Calculated properties

a-In–Ga–Zn–O with cation ratio In:Ga:Zn = 5:1:6, O atom (bonded to 1 In and 2 Zn; to 1 In and 3 Zn without the defect; 2.52 Å from the defect) at an O vacancy (charge +2; the missing O was bonded to 2 In and 1 Ga; nearest metals Ga at 1.8 Å, In at 2.4 Å, In at 2.6 Å, Zn at 3.2 Å and In at 3.5 Å)
functional: HSE06 on r2SCAN geometries
remark: such values missed their lab check; a learned potential made the glass; the sign means little, as η is near 1
quadrupole coupling C_Q of ¹⁷O: 5.14 MHz

α-cristobalite SiO2(101) slab bearing 4.9 single silanols (≡Si-OH) per square nanometer of surface, band of the Si-O stretch of OH bonded to Si (mixed with the motion of the slab's own bonds; bend of OH bonded to Ge; 6 modes per cell) at the reacting site before the step Ge-O-H* + HfCl4 → Ge-O-HfCl3* + HCl (earlier: GeCl4 binds at O-H and loses Cl as HCl, then H2O replaces the grafted group's Cl with OH, releasing HCl (three times)), 1.6 nm² cell
functional: rev-vdW-DF2
remark: such values missed their lab check in r2SCAN+rVV10
harmonic wavenumber (intensity-weighted mean): 896 cm-1

hydroxylated wurtzite ZnO(0001) (5.6 bridging OH/nm²), surface Zn atom (bonded to 3 O, and to C of the adsorbate; 1.0 Å below the adsorbate-free surface's top heavy atom) beside reacted AlMe3 (split into C2H6Al (on O) and CH3 (on Zn)), coverage 0.92 per nm²
functional: r2SCAN+rVV10
remark: the slab has an unscreened polarization field; other products may be lower
shortest bond length Zn-O: 2.02 Å
longest bond length Zn-O: 2.05 Å
bond length Zn-C (to the adsorbate): 2.00 Å

gaseous RhS2, name: rhodium disulfide
functional: G0W0@ωB97X-D3(BJ)//ωB97X-D3(BJ)
remark: not checked against measurements; a ground state's spin is unsure; a species has a lower, rearranged form
binding energy of occupied level 13 (counted from the highest, with levels of like energy grouped): 12.5 eV
binding energy of occupied level 14 (counted from the highest, with levels of like energy grouped): 13.1 eV
binding energy of occupied level 15 (counted from the highest, with levels of like energy grouped): 13.4 eV
binding energy of occupied level 16 (counted from the highest, with levels of like energy grouped): 20.5 eV
binding energy of occupied level 17 (counted from the highest, with levels of like energy grouped): 20.8 eV
binding energy of occupied level 18 (counted from the highest, with levels of like energy grouped): 21.6 eV

(CH3)3CNH2* → CH3C(CH2)(CH3)NH2* + H* on Ir(111) precovered with 2.9 PF3/nm², 1.03 nm² cell
functional: harmonic transition-state theory on optB88-vdW//rev-vdW-DF2
remark: the same calculation in rev-vdW-DF2 missed its lab check on clean surfaces' barriers; any barrier to entering the layer is left out; may be too fast, as any rise to the separated fragments isn't counted
log10 of the reaction probability per collision from the gas (300 °C, if the layer doesn't block it): 0.0

3C-carborundum, C antisite on the Si site adjacent to a C antisite on the Si site (C_Si–C_Si), in its lowest form at each charge
functional: hybrid DFT (HSE06)
remark: the pair may not be bound; not checked against measurements
change in formation energy at a hydrostatic volume change of -1.5% (charge 0): -438 meV
change in formation energy at a hydrostatic volume change of +1.5% (charge 0): 423 meV
change in formation energy at -2% biaxial strain in the (001) plane in the most favourable orientation (charge 0): -820 meV
change in formation energy at +2% biaxial strain in the (001) plane in the most favourable orientation (charge 0): 728 meV
change in formation energy at -1% strain under uniaxial stress along [110] in the most favourable orientation (charge 0): -220 meV
change in formation energy at +1% strain under uniaxial stress along [110] in the most favourable orientation (charge 0): 193 meV

gallium(III) arsenide (GaAs), Ga antisite on the As site adjacent to an As monovacancy (Ga_As–V_As), net spin 1 μB at charge -2 and 0 μB at charge -3, in a metastable form at charge -2
functional: DD-r2SCAN
remark: one charge is never the lowest (negative U); the same atoms are lower as another defect; such barriers missed their lab check, and real ones can be far lower
classical capture barrier from the configuration-coordinate curves (electron capture at charge -2): 0.03 eV
Marcus capture barrier (electron capture at charge -2): 0.06 eV

bare non-crystalline Al2O3, O atom (bonded to H and C, and to Al of the surface) of intact adsorbed acetylacetone (enol), coverage 0.90 per nm²
functional: HSE06 ΔSCF on r2SCAN+rVV10 geometries
remark: one small patch, and a learned potential made the glass; at best metastable, as a reacted form is lower
core-level O 1s binding energy (from the vacuum level of the adsorbate-free surface, calibrated to one measured line): 539.32 eV
core-level O 1s binding-energy shift (relative to the substrate's own line): 2.49 eV

gallium(III) nitride (GaN), As substituting for N adjacent to B substituting for Ga (As_N–B_Ga), charge +2, atom: N with 1 B at 1.55 Å, 1 As at 2.10 Å and 2 Ga at 2.11 to 2.12 Å, 1.6 Å from the defect
functional: HSE06 ΔSCF on r2SCAN geometries
remark: such values missed their lab check
core-level N 1s binding-energy shift (relative to the perfect crystal): 1.86 eV

monoclinic hafnium dioxide, Sn substituting for Hf adjacent to W substituting for Hf (Sn_Hf–W_Hf), in its lowest form at each charge
functional: DD-r2SCAN
remark: not checked against measurements
relaxation volume (charge +2, Fermi level at the valence band top): -4.8 Å³
relaxation volume (charge +2, Fermi level at the conduction band bottom): -2.3 Å³
slope of the formation energy with tensile biaxial strain in the (001) plane (charge +2, Fermi level at the valence band top): 214 meV/%
slope of the formation energy with tensile strain under uniaxial stress along [100] (charge +2, Fermi level at the valence band top): 115 meV/%

clean Ru(0001), O atom (bonded to C and Hf, and to Ru of the surface) of intact adsorbed Hf(MeCp)2Me(OMe), coverage 0.63 per nm²
functional: r2SCAN on r2SCAN+rVV10 geometries
remark: partly dissociated, with a bond stretched by over 18%; at best metastable, as a reacted form is lower
Bader charge of O (ground state): -1.18 e
Bader charge of O (with the core hole, counting its charge): -0.74 e
adsorbate's gain of Bader electrons with the core hole (which overstates the charge transfer): 0.63

otherwise hydrogen-covered silicon (110) face, loss peak (mostly the Si-H stretch of SiH bonded to three Si) in the infrared difference spectrum (after less before, reacting groups only, field normal to the surface, 20 cm-1 line width) of the step SnH4(g) → SnH3* + H* (at two bonded surface atoms (bare Si and bare Si)), 1.3 nm² cell
functional: r2SCAN+rVV10
remark: not checked against measurements; the product may have lower forms
infrared intensity lost (per cell, as that of one line of the same height): 5.4 km/mol